| compound | symmetry | functional | remark | excess enthalpy over a mechanical mixture of Pm K<sub>3</sub>RbAg<sub>2</sub>Bi<sub>2</sub> and Pm Na<sub>3</sub>RbAg<sub>2</sub>Bi<sub>2</sub> [meV atom⁻¹] |
|---|---|---|---|---|
| monoclinic ordered KNa<sub>0.5</sub>Rb<sub>0.5</sub>AgBi | Pm | WC | doubtful: it includes the strain energy of another functional's geometry | 2.393 |